Relaxed structures from a DFT study of interstitial Li at the As core of the 90° Shockley partial in GaAs (F-43m)

They can include metastable forms and reference structures, such as a clean host or a free molecule. Learned potentials proposed many of the starting structures, and made any amorphous part.

The defect in the dipole's cell (As288Ga288Li, charge +1), relaxed in r2SCAN:
577
Lattice="19.6274 -19.6999 0.0151 21.968 19.6999 -0.0305 0 0 16.0337" pbc="T T T"
Ga 22.729 -15.997 0.009
As 22.626 -13.54 0.006
Ga 18.011 -12.704 0.009
As 10.982 -10.244 0.02
As 17.973 -10.246 0.007
Ga 20.295 -9.433 0.005
As 20.326 -6.975 0.005
As 27.199 -6.995 -0.001
Ga 22.642 -6.154 0.001
Ga 29.502 -6.211 0.017
Ga 8.596 -6.114 0.017
As 29.556 -3.75 0.009
As 36.224 -3.789 -0.009
As 8.504 -3.659 0.017
As 22.762 -3.693 0
Ga 3.812 -2.866 0.014
Ga 18.192 -2.867 0
As 18.534 -0.423 0
Ga 1.111 0.416 0.019
As 35.455 2.831 -0.014
As 21.139 2.872 -0.005
Ga 30.568 3.634 0.037
Ga 16.64 3.749 -0.001
Ga 23.466 3.711 -0.008
As 30.601 6.114 0.03
As 16.71 6.184 0.005
As 23.578 6.165 -0.003
Ga 19.001 6.991 -0.003
Ga 25.905 6.982 -0.001
Ga 32.938 6.971 -0.011
As 12.132 9.407 -0.014
As 19.021 9.438 0.003
As 25.945 9.44 -0.002
Ga 14.428 10.199 0.024
Ga 21.317 10.264 -0.007
Ga 28.269 10.264 0.009
As 21.28 12.719 -0.01
As 28.247 12.727 -0.006
Ga 16.684 13.465 -0.007
Ga 23.583 13.543 -0.013
As 23.474 15.999 -0.023
Ga 18.849 16.797 -0.02
As 3.45 -0.416 0.076
Ga 7.909 0.396 0.057
As 14.403 12.64 0.066
Ga 31.866 -3.033 0.207
Ga 13.889 0.616 0.268
As 32.417 -0.637 0.701
Ga 11.645 0.606 1.302
As 34.703 -0.601 1.753
Ga 12.18 -6.047 1.942
As 12.243 -3.567 1.851
As 28.742 -0.486 1.949
Ga 24.321 0.428 1.931
As 10.971 2.928 1.894
Ga 8.705 7.006 1.944
As 16.99 -16.814 2.003
Ga 19.3 -15.981 2.014
As 19.176 -13.531 2.011
As 26.047 -13.509 1.987
Ga 14.485 -12.732 2.011
Ga 21.484 -12.714 2.009
As 14.47 -10.254 2.008
As 21.442 -10.26 2.006
As 28.306 -10.262 1.988
Ga 30.615 -9.515 2
Ga 9.816 -9.383 2.028
Ga 16.808 -9.428 2.013
Ga 23.744 -9.436 2.006
As 30.604 -7.085 2.007
As 16.843 -6.962 2.018
As 23.767 -6.984 2.005
As 9.83 -6.894 2.016
Ga 19.181 -6.151 2.011
Ga 26.071 -6.182 2
As 5.025 -3.67 2.026
As 19.307 -3.691 2.016
As 26.157 -3.723 1.997
Ga 28.46 -2.952 2.01
Ga 35.101 -3.028 2.009
Ga 21.642 -2.858 2.001
Ga 14.686 -2.808 1.978
As 21.97 -0.409 1.984
Ga 17.5 0.411 2.03
Ga 39.287 0.435 1.957
As 4.24 2.87 1.998
As 17.716 2.868 2.003
As 24.632 2.875 1.986
Ga 34.193 3.62 1.971
Ga 20.016 3.7 2.002
Ga 26.997 3.679 1.994
Ga 6.496 3.751 1.959
Ga 13.212 3.816 1.968
As 27.083 6.144 1.999
As 34.103 6.1 1.993
As 13.27 6.235 2
As 20.125 6.155 2.002
Ga 15.573 6.981 2.009
Ga 22.431 6.989 2.001
Ga 29.427 6.951 2.038
As 15.58 9.417 2.024
As 22.47 9.446 2
As 29.462 9.435 2.014
Ga 17.868 10.239 2.007
Ga 24.783 10.274 2
As 17.83 12.689 2.007
As 24.76 12.733 1.995
Ga 20.116 13.519 1.995
Ga 27.079 13.571 2.001
As 20.007 15.974 1.981
Ga 22.288 16.814 1.98
As 21.965 19.272 1.984
Ga 32.889 -6.313 2.112
Ga 7.347 -2.792 2.063
As 15.211 -0.399 2.059
Ga 4.65 0.422 2.064
As 31.69 2.773 2.122
As 32.855 -3.877 2.232
As 7.032 -0.34 2.202
Ga 30.975 0.364 2.394
As 11.757 -0.362 3.632
Ga 11.194 -2.75 3.912
As 38.122 -0.438 3.917
Ga 27.628 0.408 3.915
Ga 35.781 0.4 3.899
Ga 9.86 3.797 3.923
As 9.847 6.229 3.941
As 20.444 -16.823 4.018
Ga 22.739 -15.995 4.021
As 15.68 -13.535 4.015
As 22.623 -13.545 4.014
Ga 18.012 -12.714 4.014
Ga 24.915 -12.724 4.007
As 10.982 -10.256 4.026
As 17.975 -10.257 4.013
As 24.867 -10.277 4.007
Ga 27.162 -9.483 3.997
Ga 13.308 -9.382 4.005
Ga 20.296 -9.441 4.011
As 20.329 -6.984 4.01
As 27.158 -7.047 4.005
As 13.326 -6.896 3.982
Ga 29.466 -6.34 4.011
Ga 22.641 -6.156 4.007
Ga 15.684 -6.107 4.02
Ga 8.674 -5.999 4.027
As 29.459 -3.92 4.001
As 36.233 -3.764 4.03
As 22.758 -3.699 4.003
As 15.78 -3.642 4.029
As 8.701 -3.493 4.03
Ga 3.787 -2.878 4.019
Ga 25.07 -2.879 3.999
Ga 18.162 -2.848 4.017
As 3.446 -0.423 4.017
As 25.335 -0.423 3.975
Ga 1.132 0.422 3.994
Ga 14.055 0.395 4.046
Ga 20.87 0.422 4.022
Li 33.099 1.574 4.022
As 28.131 2.831 4.025
As 14.285 2.868 3.955
As 21.152 2.873 4.002
As 35.432 2.871 3.994
As 7.575 2.995 3.989
Ga 16.579 3.682 4.001
Ga 23.48 3.707 3.995
Ga 37.809 3.717 3.98
As 16.68 6.137 4.011
As 23.592 6.167 4
Ga 12.137 7.012 4.002
Ga 18.977 6.961 4.005
Ga 25.918 6.994 4.001
Ga 32.938 6.956 4.011
As 12.128 9.441 4.009
As 19.009 9.414 4.006
As 25.967 9.461 4
Ga 14.437 10.189 4.037
Ga 21.305 10.25 4.005
Ga 28.297 10.305 4.009
As 21.271 12.706 4
As 28.307 12.787 3.999
Ga 16.686 13.479 4.019
Ga 23.572 13.532 3.996
As 23.457 15.986 3.987
Ga 18.857 16.798 3.982
As 18.523 -0.406 4.074
Ga 30.533 3.626 4.124
As 30.594 6.105 4.073
As 14.422 12.62 4.077
Ga 31.672 -3.058 4.233
Ga 8.072 0.606 4.288
As 31.159 -0.644 4.771
Ga 10.31 0.596 5.327
As 28.849 -0.613 5.764
As 34.764 -0.469 5.928
Ga 39.269 0.422 5.946
As 10.941 2.92 5.905
As 16.969 -16.824 6.026
Ga 19.286 -15.992 6.021
As 19.167 -13.539 6.023
As 26.046 -13.507 6.025
Ga 14.519 -12.692 6.024
Ga 21.477 -12.722 6.02
As 21.435 -10.267 6.018
As 28.309 -10.264 6.001
As 14.489 -10.229 6.006
Ga 30.609 -9.49 6.029
Ga 9.816 -9.387 6.03
Ga 16.823 -9.42 6.015
Ga 23.737 -9.445 6.009
As 30.602 -7.058 6.038
As 16.857 -6.962 6.009
As 23.756 -6.994 6.013
As 9.829 -6.899 6.028
Ga 19.19 -6.151 6.013
Ga 26.061 -6.206 6.01
Ga 12.177 -6.05 6.007
As 26.128 -3.756 6.01
As 5 -3.7 6.015
As 19.317 -3.696 6.008
As 12.23 -3.564 6.005
Ga 28.426 -3.025 5.985
Ga 21.651 -2.864 6.009
Ga 35.076 -2.949 6.018
Ga 7.308 -2.812 6.013
As 21.983 -0.416 6.018
Ga 24.297 0.44 6
As 4.236 2.875 6.013
As 17.695 2.864 6.011
As 24.613 2.885 6.009
Ga 13.232 3.709 5.969
Ga 20.009 3.688 6.004
Ga 26.961 3.708 6.004
Ga 6.502 3.753 6.018
As 20.12 6.147 6.008
As 13.256 6.159 5.99
As 27.071 6.166 6.013
As 34.157 6.17 6.013
Ga 8.711 6.996 5.962
Ga 15.553 6.954 6.016
Ga 22.429 6.978 6.004
Ga 29.411 6.98 6.049
As 15.573 9.398 6.037
As 22.466 9.435 6.006
As 29.456 9.454 6.021
Ga 17.866 10.218 6.011
Ga 24.78 10.259 6.004
As 17.838 12.667 6.01
As 24.75 12.717 5.999
Ga 20.117 13.524 6.003
Ga 27.066 13.547 5.997
As 20.009 15.984 5.994
Ga 22.292 16.823 5.991
As 21.985 19.284 5.967
Ga 32.897 -6.3 6.091
Ga 14.642 -2.78 6.056
As 6.752 -0.403 6.094
Ga 4.473 0.413 6.055
Ga 17.324 0.419 6.071
Ga 34.253 3.72 6.072
As 32.865 -3.861 6.169
As 14.932 -0.331 6.197
As 31.915 2.824 6.165
Ga 32.516 0.409 6.547
As 10.199 -0.389 7.636
Ga 10.816 -2.775 7.912
As 25.501 -0.421 7.938
Ga 27.887 0.42 7.904
Ga 35.929 0.395 7.888
Ga 9.874 3.766 7.925
As 20.435 -16.826 8.029
Ga 22.729 -15.997 8.027
As 15.686 -13.524 8.03
As 22.627 -13.54 8.024
Ga 18.011 -12.704 8.029
Ga 24.91 -12.682 8.016
As 10.981 -10.245 8.038
As 17.974 -10.246 8.025
As 24.879 -10.238 8.016
Ga 13.318 -9.41 8.015
Ga 20.295 -9.432 8.022
Ga 27.183 -9.444 8.005
As 20.326 -6.974 8.022
As 27.199 -6.994 8.016
As 13.357 -6.94 7.99
Ga 22.643 -6.153 8.019
Ga 29.501 -6.21 8.035
Ga 8.595 -6.113 8.034
Ga 15.706 -6.137 8.017
As 36.227 -3.794 8.005
As 8.504 -3.659 8.033
As 15.833 -3.683 8.011
As 22.763 -3.692 8.017
As 29.554 -3.75 8.03
Ga 3.812 -2.867 8.031
Ga 18.191 -2.867 8.017
Ga 25.081 -2.865 8.01
As 18.533 -0.423 8.017
As 38.222 -0.437 7.968
Ga 1.112 0.416 8.042
Ga 20.85 0.424 8.001
As 35.456 2.831 8.033
As 7.631 2.876 7.998
As 21.138 2.872 8.013
As 28.172 2.859 7.982
As 14.359 2.998 8.006
Ga 16.64 3.749 8.015
Ga 23.465 3.712 8.011
Ga 37.769 3.722 8.013
As 30.601 6.114 8.044
As 9.841 6.201 7.961
As 16.709 6.184 8.021
As 23.578 6.165 8.014
Ga 12.139 6.974 7.991
Ga 19.001 6.991 8.014
Ga 25.904 6.982 8.02
Ga 32.939 6.97 8.023
As 12.133 9.406 8.003
As 19.021 9.438 8.019
As 25.944 9.441 8.015
Ga 14.428 10.198 8.041
Ga 21.317 10.264 8.011
Ga 28.269 10.265 8.027
As 21.28 12.719 8.009
As 28.246 12.727 8.01
Ga 16.685 13.46 8.006
Ga 23.583 13.543 8.005
As 23.474 15.998 7.996
Ga 18.85 16.796 7.999
As 3.45 -0.416 8.095
Ga 7.909 0.396 8.074
Ga 30.556 3.636 8.127
As 14.403 12.64 8.084
Ga 31.866 -3.048 8.235
Ga 13.889 0.616 8.285
As 32.424 -0.661 8.784
Ga 11.645 0.606 9.319
As 34.729 -0.62 9.767
As 12.243 -3.567 9.868
As 10.97 2.927 9.911
As 16.988 -16.814 10.031
Ga 19.295 -15.982 10.034
As 19.175 -13.531 10.029
As 26.047 -13.509 10.004
Ga 14.477 -12.735 10.035
Ga 21.482 -12.714 10.026
As 14.469 -10.256 10.026
As 21.442 -10.26 10.023
As 28.305 -10.263 10.005
Ga 30.614 -9.516 10.017
Ga 9.816 -9.381 10.047
Ga 16.807 -9.429 10.031
Ga 23.744 -9.435 10.023
As 30.604 -7.087 10.024
As 16.843 -6.962 10.035
As 23.769 -6.983 10.022
As 9.83 -6.893 10.033
Ga 19.18 -6.151 10.028
Ga 26.072 -6.179 10.018
Ga 12.181 -6.046 9.959
As 5.025 -3.67 10.044
As 19.307 -3.691 10.032
As 26.163 -3.72 10.014
Ga 35.108 -3.042 10.028
Ga 21.642 -2.858 10.018
Ga 28.464 -2.937 10.031
Ga 14.686 -2.808 9.995
As 28.783 -0.477 9.966
As 21.97 -0.409 10
Ga 17.5 0.411 10.047
Ga 24.321 0.428 9.95
Ga 39.274 0.433 9.991
As 4.24 2.87 10.016
As 17.715 2.868 10.02
As 24.632 2.875 10.003
Ga 34.156 3.587 10.03
Ga 20.016 3.7 10.02
Ga 26.998 3.678 10.018
Ga 6.495 3.75 9.976
Ga 13.212 3.816 9.985
As 27.084 6.144 10.017
As 34.103 6.083 10.013
As 13.27 6.235 10.017
As 20.125 6.155 10.019
Ga 8.705 7.005 9.961
Ga 15.573 6.98 10.026
Ga 22.431 6.99 10.019
As 15.58 9.417 10.041
As 22.469 9.447 10.018
As 29.462 9.436 10.03
Ga 17.868 10.239 10.024
Ga 24.783 10.274 10.018
As 17.83 12.688 10.023
As 24.76 12.734 10.013
Ga 20.115 13.522 10.013
Ga 27.079 13.57 10.018
As 20.004 15.976 10.002
Ga 22.285 16.816 9.998
As 21.957 19.273 10.002
Ga 32.889 -6.317 10.133
Ga 7.347 -2.792 10.08
As 15.211 -0.399 10.076
Ga 4.65 0.422 10.083
Ga 29.429 6.951 10.058
As 7.032 -0.34 10.219
As 31.708 2.774 10.152
As 32.858 -3.883 10.259
Ga 31.016 0.407 10.481
As 11.756 -0.362 11.649
Ga 11.194 -2.75 11.929
As 38.077 -0.429 11.933
Ga 27.637 0.406 11.92
Ga 35.7 0.419 11.903
Ga 9.859 3.797 11.94
As 20.443 -16.824 12.035
Ga 22.737 -15.995 12.038
As 15.681 -13.538 12.031
As 22.622 -13.546 12.031
Ga 18.006 -12.714 12.031
Ga 24.913 -12.725 12.024
As 10.982 -10.255 12.042
As 17.975 -10.257 12.029
As 24.866 -10.278 12.024
Ga 27.161 -9.484 12.014
Ga 13.307 -9.38 12.021
Ga 20.295 -9.44 12.027
As 20.329 -6.983 12.026
As 27.157 -7.049 12.021
As 13.326 -6.894 11.999
Ga 29.465 -6.342 12.027
Ga 22.641 -6.155 12.023
Ga 15.684 -6.106 12.037
Ga 8.674 -5.998 12.043
As 29.457 -3.924 12.017
As 22.758 -3.699 12.019
As 15.78 -3.641 12.046
As 8.701 -3.492 12.047
Ga 3.785 -2.878 12.036
Ga 25.07 -2.877 12.014
Ga 18.162 -2.848 12.033
As 3.442 -0.423 12.034
As 25.342 -0.423 11.989
Ga 1.127 0.421 12.012
Ga 20.87 0.422 12.038
As 28.143 2.83 12.04
As 14.285 2.868 11.972
As 21.152 2.873 12.019
As 35.419 2.861 12.011
As 7.575 2.995 12.005
Ga 16.579 3.682 12.018
Ga 23.481 3.707 12.012
Ga 37.759 3.706 11.995
As 16.68 6.137 12.028
As 9.847 6.228 11.957
As 23.593 6.167 12.017
Ga 12.136 7.011 12.019
Ga 18.977 6.962 12.022
Ga 25.92 6.993 12.018
Ga 32.938 6.956 12.024
As 12.128 9.439 12.025
As 19.008 9.415 12.024
As 25.968 9.461 12.017
Ga 21.305 10.251 12.022
Ga 28.298 10.305 12.026
As 21.27 12.707 12.017
As 28.307 12.787 12.016
Ga 16.687 13.477 12.037
Ga 23.571 13.533 12.013
As 23.455 15.987 12.004
Ga 18.852 16.817 11.999
As 36.237 -3.77 12.051
As 18.523 -0.405 12.091
Ga 14.055 0.395 12.063
Ga 30.558 3.621 12.141
As 30.595 6.104 12.087
Ga 14.437 10.186 12.054
As 14.423 12.616 12.096
Ga 31.665 -3.052 12.257
Ga 8.072 0.606 12.305
As 31.147 -0.645 12.786
Ga 10.31 0.596 13.343
As 28.845 -0.627 13.776
As 34.776 -0.479 13.948
Ga 39.251 0.421 13.947
As 10.941 2.92 13.921
As 16.964 -16.823 14.03
Ga 19.279 -15.994 14.036
As 19.165 -13.539 14.037
As 26.046 -13.507 14.041
Ga 14.514 -12.692 14.032
Ga 21.475 -12.723 14.036
As 21.433 -10.268 14.034
As 28.308 -10.264 14.018
As 14.488 -10.228 14.021
Ga 30.609 -9.491 14.046
Ga 9.817 -9.386 14.045
Ga 16.822 -9.419 14.031
Ga 23.735 -9.446 14.026
As 16.857 -6.962 14.026
As 23.754 -6.996 14.029
As 9.829 -6.898 14.045
Ga 19.19 -6.151 14.029
Ga 26.058 -6.209 14.027
Ga 12.177 -6.049 14.023
As 26.123 -3.761 14.026
As 5 -3.7 14.031
As 19.317 -3.696 14.025
As 12.23 -3.564 14.022
Ga 28.419 -3.033 14
Ga 21.651 -2.864 14.025
Ga 35.077 -2.946 14.035
Ga 7.308 -2.812 14.03
As 21.984 -0.417 14.034
Ga 24.298 0.44 14.012
As 4.236 2.875 14.03
As 17.695 2.864 14.027
As 24.616 2.885 14.025
Ga 13.231 3.709 13.986
Ga 20.01 3.689 14.02
Ga 26.968 3.705 14.014
Ga 34.235 3.704 14.044
Ga 6.502 3.753 14.035
As 20.12 6.148 14.025
As 13.256 6.159 14.007
As 27.073 6.164 14.029
As 34.158 6.162 14.024
Ga 8.71 6.996 13.979
Ga 15.553 6.954 14.034
Ga 22.429 6.978 14.02
As 22.466 9.435 14.023
As 29.456 9.454 14.039
Ga 17.865 10.22 14.029
Ga 24.78 10.259 14.021
As 17.837 12.668 14.03
As 24.75 12.717 14.016
Ga 20.115 13.528 14.019
Ga 27.066 13.547 14.013
As 20.005 15.987 14.007
Ga 22.288 16.825 14.007
As 21.974 19.285 13.983
As 30.602 -7.059 14.054
Ga 32.897 -6.3 14.107
Ga 14.642 -2.78 14.072
As 6.751 -0.403 14.11
Ga 4.472 0.413 14.07
Ga 17.325 0.419 14.088
Ga 29.414 6.979 14.061
As 15.573 9.397 14.055
As 32.867 -3.863 14.184
As 14.932 -0.331 14.213
As 31.912 2.825 14.153
Ga 32.549 0.444 14.46
As 10.2 -0.389 15.653
Ga 10.816 -2.775 15.929
Ga 27.884 0.418 15.9
Ga 35.926 0.391 15.906
Ga 9.874 3.766 15.941
As 20.435 -16.826 16.042
As 15.686 -13.524 16.04
Ga 24.91 -12.682 16.033
As 24.879 -10.239 16.032
Ga 13.318 -9.41 16.029
Ga 27.183 -9.444 16.021
As 13.357 -6.94 16.007
Ga 15.707 -6.137 16.033
As 15.833 -3.682 16.028
Ga 25.079 -2.866 16.024
As 25.498 -0.422 15.953
As 38.221 -0.437 15.984
Ga 20.851 0.423 16.017
As 7.631 2.876 16.015
As 28.177 2.857 15.998
As 14.359 2.998 16.023
Ga 37.768 3.723 16.014
As 9.841 6.201 15.978
Ga 12.138 6.974 16.008
